Calculated properties

* amorphous form of InGaZnO4, O atom (bonded to 1 In and 2 Ga; 3.90 Å from the defect) at an O vacancy holding two H (charge +2; as one H on metal and a hydroxyl; the missing O was bonded to 3 In and 1 Zn; nearest metals In at 2.0 Å, In at 2.3 Å, In at 2.4 Å, Zn at 2.4 Å and Zn at 3.0 Å): r²SCAN (remark: such values missed their lab check; a learned potential made the glass) ¹⁷O quadrupolar coupling constant C_Q -3.39 MHz, quadrupole asymmetry parameter η 0.88